Calculated properties

thenardite (Na2SO4) by DFT (PBEsol) => heat of formation -1.89 eV/atom; vs measured: formation enthalpy -2.0499 eV/atom (298 K)
C [Fmmm], neutral O interstitial, 48-atom cell, from the pure elements by rVV10 => defect formation energy 1.56 eV